First-principles data

Ag$_2$Zr$_2$F$_{11}$ [Cmmm] | r2SCAN | density 4.17 g/cm³ | cohesive energy 4.82 eV/atom
LaYGe$_3$ [Cmme] | r2SCAN | density 6.10 g/cm³ | energy above competing phases 33 meV/atom | cohesive energy 4.77 eV/atom | states at Fermi level 0.30 per eV per atom
hexagonal Li2O2 [P63/mmc] | r2SCAN+rVV10 | density 2.42 g/cm³ | energy above competing phases -45 meV/atom | cohesive energy 3.80 eV/atom; vs lab value: density = 2.36 g/cm³ (given as specific gravity)
potassium metavanadate (KVO$_3$) [C2/c] | PBEsol | density 2.71 g/cm³; vs lab value: KVO3 (orthorhombic, Pbcm): density = 2.848 g/cm³ (calculated from measured cell, X-ray density)
BaP$_2$N$_4$ [P6$_3$22] | r2SCAN | density 4.59 g/cm³ | cohesive energy 4.98 eV/atom
Sr$_2$CaMgSi$_2$ [P2$_1$/m] | r2SCAN | density 2.94 g/cm³ | energy above competing phases 19 meV/atom | cohesive energy 3.28 eV/atom
CsSc$_2$Au$_2$ [I4/mmm] | PBE | density 5.83 g/cm³ | energy above competing phases 371 meV/atom | cohesive energy 3.29 eV/atom | states at Fermi level 1.05 per eV per atom
DyAl$_3$Ge$_3$ [R3] | r2SCAN | density 4.81 g/cm³ | states at Fermi level 0.015 per eV per atom
LaPd$_2$Ga [Cmcm] | PBE | density 8.66 g/cm³ | energy above competing phases 44 meV/atom | cohesive energy 4.39 eV/atom | states at Fermi level 0.51 per eV per atom
Na$_7$Sb$_6$S$_{13}$ [R$\bar{3}$] | r2SCAN+rVV10 | density 3.72 g/cm³ | energy above competing phases 28 meV/atom | cohesive energy 3.29 eV/atom | states at Fermi level 0.33 per eV per atom
layered perovskite K$_2$SrTa$_2$O$_7$ | r2SCAN+rVV10 | density 6.23 g/cm³ | energy above competing phases -43 meV/atom | cohesive energy 6.42 eV/atom
MnUSnO$_6$ [P312] | r2SCAN+U | density 7.48 g/cm³